First-principles data

According to HSE06+D3, a two-dimensional (2D) nanosheet of HfS6TiZr (Cm, No. 8) (2 layers thick) has an electron affinity of 5.33 eV.